Task: estimate the r2SCAN result for reidite (zirconium silicate).
Answer: pressure derivative of the band gap 16.3 meV/GPa, computed slope of Eg versus the natural logarithm of volume -3.95 eV, computed direct band gap deformation potential ∂Eg,dir/∂ln V -3.28 eV and bulk modulus (K) 243 GPa
In the lab, ZrSiO4 (zircon, I41/amd) shows a bulk modulus of 225 GPa.